Compound, Space group, Functional, Mean atomic volume [A^3/atom]
PtSiO4, Imma, r2SCAN, 12.5
CaCu2O3, Pmmn, r2SCAN, 12.2